Simulation summary

1. SnZnO₂ in P4mm, at 1 GPa: PBE+D3+U mean electron effective mass 0.48 electron masses
2. Ti2SiGe in C2/m, -3.6% biaxial strain in the (010) plane: GGA-PBEsol density of states within about 0.2 eV of the Fermi level 0.481 states/eV per atom, energy relative to the unstrained cell 26.71 meV/atom, mean in-plane stress, positive in tension -7.950 GPa